Computed values

[r2SCAN+rVV10] PdIn2SiSe6 (P1): ρ = 5.52 g/cm^3, energy above the lowest-energy combination of other phases = 31 meV atom⁻¹, cohesive energy per atom = 3.61 eV atom⁻¹
[DFT-r2SCAN] Cu2 F1 O2 Sc1 (Pnna, no. 52), treated as non-magnetic: ρ = 4.90 g/cm^3, cohesive energy per atom = 5.23 eV atom⁻¹